First-principles data

* InGaZnO<sub>4</sub> quenched into the amorphous state at 270 K ps⁻¹, O atom (bonded to 1 In, 2 Ga and 1 Zn; 2.51 Å from the defect) at an O vacancy holding two H (charge +2; as one H on metal and a hydroxyl; the missing O was bonded to 1 In, 1 Ga and 2 Zn; nearest metals Ga at 1.8 Å, Zn at 2.1 Å, In at 2.3 Å, Zn at 2.5 Å and Zn at 3.3 Å): HSE06 on r2SCAN geometries (remark: such values missed their lab check; a learned potential made the glass) ¹⁷O quadrupole coupling constant (C_Q) 1.95 MHz
* amorphous indium gallium zinc oxide with an atomic ratio of In:Ga:Zn = 2:1:1, O atom (bonded to 1 In and 2 Zn at 1.87 to 2.06 Å), quenched structure 5, no defects: r2SCAN with semicore states (remark: such values missed their lab check; a learned potential made the glass) ¹⁷O quadrupole coupling constant (C_Q) 5.11 MHz
* amorphous indium gallium zinc oxide with an atomic ratio of In:Ga:Zn = 1:3:6, O atom (bonded to 1 Ga and 2 Zn; 2.96 Å from the defect) at an O vacancy (charge 0; the missing O was bonded to 2 Ga and 2 Zn; nearest metals Ga at 1.4 Å, Ga at 1.6 Å, Zn at 2.1 Å, Zn at 2.5 Å and Zn at 3.3 Å): DFT-r2SCAN (remark: such values missed their lab check; a learned potential made the glass) ¹⁷O quadrupole coupling constant (C_Q) 4.75 MHz, asymmetry parameter η of the electric field gradient tensor 0.65
* amorphous indium gallium zinc oxide with an atomic ratio of In:Ga:Zn = 4:1:1, O atom (bonded to 3 In and 1 Ga; 2.97 Å from the defect) at an O vacancy holding two H (charge +2; as one H on metal and a hydroxyl; the missing O was bonded to 2 In, 1 Ga and 1 Zn; nearest metals In at 1.6 Å, Ga at 2.4 Å, In at 2.5 Å, Zn at 2.8 Å and In at 3.7 Å): HSE06 on r2SCAN geometries (remark: such values missed their lab check; a learned potential made the glass) ¹⁷O quadrupole coupling constant (C_Q) 3.68 MHz
* amorphous indium gallium zinc oxide with an atomic ratio of In:Ga:Zn = 3:1:2, O atom (bonded to 1 In, 2 Ga and 1 Zn; 3.16 Å from the defect) at an O vacancy holding one H (charge +1; as H on metal; the missing O was bonded to 2 In and 1 Ga; nearest metals In at 2.0 Å, In at 2.4 Å, Ga at 2.4 Å, Ga at 3.2 Å and Zn at 3.5 Å): HSE06 on r2SCAN geometries (remark: such values missed their lab check; a learned potential made the glass) ¹⁷O quadrupole coupling constant (C_Q) -2.77 MHz
* amorphous indium gallium oxide with an atomic In:Ga ratio of 2:1, O atom (bonded to 3 In at 2.06 to 2.23 Å), quenched structure 1, no defects: LAK on r2SCAN geometries (remark: such values missed their lab check; a learned potential made the glass) ¹⁷O quadrupole coupling constant (C_Q) -2.75 MHz
* amorphous indium gallium oxide with an atomic In:Ga ratio of 1:1, O atom (bonded to 2 In and 1 Ga at 1.83 to 2.12 Å), quenched structure 1, no defects: LAK on r2SCAN geometries (remark: such values missed their lab check; a learned potential made the glass) ¹⁷O quadrupole coupling constant (C_Q) 5.75 MHz
* amorphous In-Ga-Zn oxide (In:Ga:Zn = 4:2:3), O atom (bonded to 2 In and 2 Zn; 3.67 Å from the defect) at an O vacancy (charge 0; the missing O was bonded to 3 In and 1 Zn; nearest metals In at 1.8 Å, Zn at 1.8 Å, In at 2.5 Å, In at 3.1 Å and Zn at 3.6 Å): LAK on r2SCAN geometries (remark: such values missed their lab check; a learned potential made the glass) ¹⁷O quadrupole coupling constant (C_Q) 2.52 MHz
* amorphous indium gallium zinc oxide with an atomic ratio of In:Ga:Zn = 5:1:3, O atom (bonded to 1 In and 3 Zn at 1.94 to 2.23 Å), quenched structure 2, no defects: r2SCAN with semicore states (remark: such values missed their lab check; a learned potential made the glass) ¹⁷O quadrupole coupling constant (C_Q) 3.46 MHz
* amorphous Ga-Zn oxide (Ga:Zn = 1:2), O atom (bonded to 1 Ga and 3 Zn; to 1 Ga and 2 Zn without the defect; 3.21 Å from the defect) at interstitial H (charge -1; as a hydroxyl; nearest metals Ga at 2.3 Å, Zn at 2.3 Å, Zn at 2.4 Å, Zn at 2.6 Å and Zn at 2.7 Å): HSE06 on r2SCAN geometries (remark: such values missed their lab check; a learned potential made the glass; metals trap two of the electrons, and in HSE06 such forms are almost never as stable as charge +1; includes a lasting rearrangement of the glass) ¹⁷O quadrupole coupling constant (C_Q) -3.31 MHz
* amorphous indium gallium zinc oxide with an atomic ratio of In:Ga:Zn = 1:1:2, O atom (bonded to 1 Ga and 2 Zn; 3.27 Å from the defect) at interstitial H (charge +1; as a hydroxyl; nearest metals Ga at 2.4 Å, Ga at 2.6 Å, In at 2.8 Å, Zn at 3.1 Å and In at 3.3 Å): HSE06 on r2SCAN geometries (remark: such values missed their lab check; a learned potential made the glass) ¹⁷O quadrupole coupling constant (C_Q) 5.10 MHz
* amorphous indium zinc oxide with an atomic In:Zn ratio of 5:1, O atom (bonded to 4 In; 3.07 Å from the defect) at an O vacancy (charge +2; the missing O was bonded to 2 In and 1 Zn; nearest metals In at 1.9 Å, Zn at 2.0 Å, In at 2.2 Å, In at 3.0 Å and In at 3.2 Å): HSE06 on r2SCAN geometries (remark: such values missed their lab check; a learned potential made the glass; the structure isn't a minimum in HSE06) ¹⁷O quadrupole coupling constant (C_Q) 3.30 MHz
* amorphous indium gallium zinc oxide with an atomic ratio of In:Ga:Zn = 3:1:1, O atom (bonded to 2 In and 1 Ga at 1.89 to 2.24 Å), quenched structure 1, no defects: DFT-r2SCAN (remark: such values missed their lab check; a learned potential made the glass) ¹⁷O quadrupole coupling constant (C_Q) 3.93 MHz, asymmetry parameter η of the electric field gradient tensor 0.38
* amorphous indium zinc oxide with an atomic In:Zn ratio of 1:5, O atom (bonded to 1 In and 3 Zn at 1.97 to 2.15 Å), quenched structure 1, no defects: r2SCAN with semicore states (remark: such values missed their lab check; a learned potential made the glass) ¹⁷O quadrupole coupling constant (C_Q) 2.22 MHz
* amorphous In2O3, O atom (bonded to 4 In; 3.62 Å from the defect) at interstitial H (charge -1; as a hydroxyl; nearest metals In at 2.7 Å, In at 2.9 Å, In at 2.9 Å, In at 3.0 Å and In at 3.2 Å): HSE06 on r2SCAN geometries (remark: such values missed their lab check; a learned potential made the glass; the structure isn't a minimum in HSE06; it may ionize in a larger cell; metals trap two of the electrons, and in HSE06 such forms are almost never as stable as charge +1; includes a lasting rearrangement of the glass) ¹⁷O quadrupole coupling constant (C_Q) 2.17 MHz
* amorphous indium gallium zinc oxide with an atomic ratio of In:Ga:Zn = 2:1:3, O atom (bonded to 1 In, 1 Ga and 2 Zn; 3.06 Å from the defect) at interstitial H (charge -1; as H on metal; nearest metals Zn at 1.6 Å, Zn at 1.9 Å, Zn at 2.8 Å, Zn at 3.0 Å and In at 3.1 Å): LAK on r2SCAN geometries (remark: such values missed their lab check; a learned potential made the glass; the structure isn't a minimum in HSE06; usually not the lowest form at this charge) ¹⁷O quadrupole coupling constant (C_Q) -2.46 MHz
* amorphous indium gallium zinc oxide with an atomic ratio of In:Ga:Zn = 1:2:1, O atom (bonded to 2 In and 2 Ga at 1.86 to 2.32 Å), quenched structure 3, no defects: LAK on r2SCAN geometries (remark: such values missed their lab check; a learned potential made the glass) ¹⁷O quadrupole coupling constant (C_Q) 2.21 MHz
* amorphous indium gallium zinc oxide with an atomic ratio of In:Ga:Zn = 1:3:2, O atom (bonded to 3 Ga at 1.84 to 1.94 Å), quenched structure 3, no defects: HSE06 on r2SCAN geometries (remark: such values missed their lab check; a learned potential made the glass) ¹⁷O quadrupole coupling constant (C_Q) 4.60 MHz
* amorphous indium gallium zinc oxide with an atomic ratio of In:Ga:Zn = 2:3:1, O atom (bonded to 1 In and 2 Ga; 3.58 Å from the defect) at interstitial H (charge +1; as a hydroxyl; nearest metals Ga at 2.4 Å, Ga at 2.5 Å, Ga at 2.8 Å, Ga at 2.8 Å and In at 3.2 Å): HSE06 on r2SCAN geometries (remark: such values missed their lab check; a learned potential made the glass) ¹⁷O quadrupole coupling constant (C_Q) 6.55 MHz
* amorphous indium gallium zinc oxide with an atomic ratio of In:Ga:Zn = 10:1:1, O atom (bonded to 4 In; 3.31 Å from the defect) at interstitial H (charge -1; as a hydroxyl; nearest metals In at 2.6 Å, In at 2.6 Å, In at 2.6 Å, In at 2.7 Å and In at 3.4 Å): LAK on r2SCAN geometries (remark: such values missed their lab check; a learned potential made the glass; it may ionize in a larger cell; metals trap two of the electrons, and in HSE06 such forms are almost never as stable as charge +1) ¹⁷O quadrupole coupling constant (C_Q) 2.26 MHz
* amorphous indium gallium zinc oxide with an atomic ratio of In:Ga:Zn = 1:1:4, O atom (bonded to 1 In, 1 Ga and 1 Zn; 2.77 Å from the defect) at interstitial H (charge -1; as a hydroxyl; nearest metals Zn at 2.3 Å, In at 2.6 Å, Ga at 2.7 Å, In at 2.8 Å and Ga at 2.8 Å): LAK on r2SCAN geometries (remark: such values missed their lab check; a learned potential made the glass; it may ionize in a larger cell; metals trap two of the electrons, and in HSE06 such forms are almost never as stable as charge +1) ¹⁷O quadrupole coupling constant (C_Q) 4.23 MHz
* amorphous indium gallium zinc oxide with an atomic ratio of In:Ga:Zn = 5:1:6, O atom (bonded to 4 In; 1.71 Å from the defect) at an O vacancy holding one H (charge -1; as H on metal; the missing O was bonded to 4 In; nearest metals In at 1.7 Å, In at 2.2 Å, In at 2.3 Å, In at 2.6 Å and In at 3.7 Å): LAK on r2SCAN geometries (remark: such values missed their lab check; a learned potential made the glass; it may ionize in a larger cell; metals trap two of the electrons, and in HSE06 such forms are almost never as stable as charge +1; the sign means little, as η is near 1) ¹⁷O quadrupole coupling constant (C_Q) -1.94 MHz
* amorphous In-Ga oxide (In:Ga = 3:1), O atom (bonded to 4 In; 3.94 Å from the defect) at an O vacancy (charge 0; the missing O was bonded to 1 In and 2 Ga; nearest metals Ga at 1.5 Å, In at 1.9 Å, Ga at 2.4 Å, Ga at 2.7 Å and Ga at 3.5 Å): LAK on r2SCAN geometries (remark: such values missed their lab check; a learned potential made the glass) ¹⁷O quadrupole coupling constant (C_Q) 3.29 MHz
* amorphous In-Ga-Zn oxide (In:Ga:Zn = 2:2:1), O atom (bonded to 1 In, 1 Ga and 1 Zn at 1.88 to 2.07 Å), defect-free, quenched sample 3: LAK on r2SCAN geometries (remark: such values missed their lab check; a learned potential made the glass) ¹⁷O quadrupole coupling constant (C_Q) 5.29 MHz